DFT results

## zinc-blende ZnSe (F-43m), Al on Zn's site next to In on Zn's site, charge 0
DFT (r2SCAN) results
remark: such values missed their lab check, which had only other elements
defect-induced change in the 3d binding energy of one selenium atom 2.2 Å from the center of the defect (initial-state model, relative to the perfect crystal): -0.39 eV
initial-state Se 3d core-level binding-energy shift relative to the perfect crystal, averaged over 2 atoms 3.1 Å from the defect center: -0.17 eV
initial-state Zn 2p core-level binding-energy shift relative to the perfect crystal, averaged over 2 atoms 3.4 Å from the defect center: 0.07 eV
initial-state Se 3d core-level binding-energy shift relative to the perfect crystal, averaged over 2 atoms 3.4 Å from the defect center: 0.25 eV
defect-induced change in the 3d binding energy of one selenium atom 3.7 Å from the center of the defect (initial-state model, relative to the perfect crystal): -0.42 eV
defect-induced change in the 3d binding energy of one selenium atom 4.0 Å from the center of the defect (initial-state model, relative to the perfect crystal): 0.07 eV